{"formula": "Al(dmap)(CH3)2 adsorbed on Al-terminated NiAl(100)", "case": "dmap: 1-dimethylamino-2-propoxide", "xc": "optB88-vdW//rev-vdW-DF2", "remark": "the same calculation in rev-vdW-DF2 missed its lab check on binding energies; some starts fell apart, so it may be short-lived", "adsorption free energy in the harmonic approximation at 200 °C and 10 Pa [eV]": -0.79, "adsorption free energy in the harmonic approximation at 300 °C and 10 Pa [eV]": -0.48, "adsorption free energy in the harmonic approximation at 400 °C and 10 Pa [eV]": -0.17}
{"formula": "AlH2Cl adsorbed on the Al/Ru-terminated RuAl(110) surface", "xc": "rev-vdW-DF2", "remark": "this method missed its lab check on binding energies", "adsorption free energy in the harmonic approximation at 200 °C and 10 Pa [eV]": -2.62, "adsorption free energy in the harmonic approximation at 300 °C and 10 Pa [eV]": -2.38, "adsorption free energy in the harmonic approximation at 400 °C and 10 Pa [eV]": -2.14}
{"formula": "cyclo[CH(CH2CH3)CH2CH2CH2CH2] adsorbed on Al-terminated Ni2Al3(10-11)", "xc": "optB88-vdW//rev-vdW-DF2", "remark": "the same calculation in rev-vdW-DF2 missed its lab check on binding energies", "adsorption free energy in the harmonic approximation at 200 °C and 10 Pa [eV]": 0.53, "adsorption free energy in the harmonic approximation at 300 °C and 10 Pa [eV]": 0.78, "adsorption free energy in the harmonic approximation at 400 °C and 10 Pa [eV]": 1.02}
{"formula": "AlClI2 adsorbed on Al/Cu-terminated η2-CuAl(001) (axes b < c < a)", "xc": "r2SCAN+rVV10//rev-vdW-DF2", "remark": "the same calculation in rev-vdW-DF2 missed its lab check on binding energies", "adsorption free energy in the harmonic approximation at 200 °C and 10 Pa [eV]": -1.18, "adsorption free energy in the harmonic approximation at 300 °C and 10 Pa [eV]": -0.91, "adsorption free energy in the harmonic approximation at 400 °C and 10 Pa [eV]": -0.65}
{"formula": "adsorbed cyclo-C(CH2CH3)CH2CH2CH2CH on the (100) surface of rhodium", "xc": "r2SCAN+rVV10//rev-vdW-DF2", "remark": "the same calculation in rev-vdW-DF2 missed its lab check on binding energies", "adsorption free energy in the harmonic approximation at 200 °C and 10 Pa [eV]": -0.75, "adsorption free energy in the harmonic approximation at 300 °C and 10 Pa [eV]": -0.46, "adsorption free energy in the harmonic approximation at 400 °C and 10 Pa [eV]": -0.18}
{"formula": "Al(N(CH3)2)Br2 on an Al-terminated D0₂₃-ZrAl3(110) slab", "xc": "RPBE//rev-vdW-DF2", "remark": "the same calculation in rev-vdW-DF2 missed its lab check on binding energies", "adsorption free energy in the harmonic approximation at 200 °C and 10 Pa [eV]": -0.07, "adsorption free energy in the harmonic approximation at 300 °C and 10 Pa [eV]": 0.22, "adsorption free energy in the harmonic approximation at 400 °C and 10 Pa [eV]": 0.51}